## monoclinic P8Cl (C2/m, monoclinic)
r²SCAN+rVV10 results
ΔE vs. competing phases: 22 meV per atom